{"compound": "N dangling bond (backed by two Si) with added H near the interface of nitrided SiO2 on Si0.75Ge0.25(110) strained to Si", "system": "0.2 Å into the Si0.75Ge0.25 from interface 2", "method": "HSE06 hybrid DFT", "remark": "one site in one model; the defect moves or rebonds away from this site; a lower structure may be missing; this method missed its lab check", "binding energy (positive if bound) relative to interstitial H 5.3 Å into the amorphous SiO2 (Fermi level at the VBM of Si0.75Ge0.25) [eV]": 1.67, "binding energy (positive if bound) relative to interstitial H 5.3 Å into the amorphous SiO2 (Fermi level at mid-gap of Si0.75Ge0.25) [eV]": 2.47, "binding energy (positive if bound) relative to interstitial H 5.3 Å into the amorphous SiO2 (Fermi level at the CBM of Si0.75Ge0.25) [eV]": 2.34}